Computed values

titanium adatom on graphene
functional: r2SCAN+rVV10
shortest distance to an C atom at the most stable adsorption site: 2.36 Å
h$_{ad}$ at the global-minimum site (zero at the clean surface's outermost atom): 1.87 Å
Bader charge at the most stable site: 0.82 e
adatom spin moment magnitude (Hirshfeld) at the preferred adsorption site: 2.63 μ_B